First-principles data

According to DFT-PBEsol, CoRhIn2O8 (P-1, No. 2) has a density of states within about 0.4 eV of the Fermi level of 0.612 states/eV per atom, a spin polarisation near the Fermi level of -18.96 % and a largest spin moment on one atom of 0.890 μB.

According to DFT-HSE06, BaSrMg4In2Ga2 (Amm2, No. 38) has a density of states within about 0.4 eV of the Fermi level of 0.442 states/eV per atom, a shear modulus (Hill average) of 26.77 GPa, a Young's modulus (Hill average) of 65.12 GPa, a highest zone-centre vibration of the computed cell of 228.3 cm⁻¹, an energy of mixing from BaMg2InGa and SrMg2InGa in the I4mm structure of 2.867 meV/atom and a Poisson's ratio (Hill average) of 0.216.

At the rVV10 level, PtPd2Cd (Cmmm) shows a density of states within about 0.4 eV of the Fermi level of 0.837 states/eV per atom.

According to r2SCAN+rVV10, ScAgGa (Amm2, No. 38) has a density of states within about 0.4 eV of the Fermi level of 0.599 states/eV per atom.

At the r2SCAN+rVV10 level, TiMo3Se2Te6 (P3m1, No. 156) (+2% [1-100] uniaxial strain) shows a density of states within about 0.4 eV of the Fermi level of 0.234 states/eV per atom, an energy relative to the unstrained cell of 3.461 meV/atom and a uniaxial stress, positive in tension of 2.234 GPa.

According to BEEF-vdW, Sc2ZrPd3 (Immm) has a density of states within about 0.4 eV of the Fermi level of 0.712 states/eV per atom.

According to rVV10, Ca2N2H (C2/c) has a density of states within about 0.4 eV of the Fermi level of 0.368 states/eV per atom.

According to DFT (LDA), MoVN2 (P-6, No. 174) has a density of states within about 0.4 eV of the Fermi level of 0.450 states/eV per atom.

At the DFT (LDA) level, Hg7Se4Te3 (R3m, No. 160) (at the lattice parameters of Pb7Se4Te3) shows a density of states within about 0.4 eV of the Fermi level of 0.145 states/eV per atom.

At the r2SCAN+SOC level, HfZr3Ti2N6 (P-3m1, No. 164) shows a density of states within about 0.4 eV of the Fermi level of 0.360 states/eV per atom.

At the DFT (LDA) level, Al2PN (P4/mmm) shows a density of states within about 0.4 eV of the Fermi level of 0.178 states/eV per atom and a highest zone-centre vibration of the computed cell of 549.7 cm⁻¹.

At the r2SCAN+SOC level, LaPd2Pt2Ag (Imm2, No. 44) shows a density of states within about 0.4 eV of the Fermi level of 0.622 states/eV per atom.

At the DFT-r2SCAN level, Zr3Sc3Ru2Pd4 (I4/mmm) (-1.6% biaxial strain in the (110) plane) shows a density of states within about 0.4 eV of the Fermi level of 0.639 states/eV per atom, an energy relative to the unstrained cell of 7.429 meV/atom and a mean in-plane stress, positive in tension of -4.213 GPa.

According to DFT-r2SCAN, Ta5NbC3 (Cm, No. 8) has a density of states within about 0.4 eV of the Fermi level of 0.367 states/eV per atom, a highest zone-centre vibration of the computed cell of 680.3 cm⁻¹ and an energy of mixing from Nb2C and Ta2C in the P-31m structure of -1.127 meV/atom.

At the rVV10 level, V2TiReS8 (Pmm2, No. 25) shows a density of states within about 0.4 eV of the Fermi level of 0.287 states/eV per atom, a spin polarisation near the Fermi level of 34.26 %, a shear modulus (Hill average) of 28.57 GPa, a Young's modulus (Hill average) of 72.74 GPa, a largest spin moment on one atom of 0.797 μB and a Poisson's ratio (Hill average) of 0.273.

At the DFT-HSE06 level, Ti4MoNi (P4/mmm, No. 123) shows a density of states within about 0.4 eV of the Fermi level of 1.017 states/eV per atom.